Computed values

Q: What does MACE-MPA-0 (machine-learned potential) give for Ca₆SeTe₅ (space group C2/m)?
A: The GH is 25.81 GPa, the Hill Young's modulus EH is 62.71 GPa, the νH is 0.215, the polycrystalline longitudinal sound velocity is 4.125 km/s, the transverse elastic wave velocity in the polycrystal is 2.485 km/s and the Debye temperature from elastic constants is 258.5 K.